Q: What does r2SCAN+rVV10 give for Nb2ReS2Se4 (space group P3m1, no. 156)?
A: The magnetic moment is 0.1 μB per atom.

Task: estimate the DFT-r2SCAN result for cuprite Cu2O (+3% uniaxial strain along [110], other dimensions held).
Answer: energy relative to the unstrained cell 4.796 meV/atom and uniaxial stress, positive in tension 3.978 GPa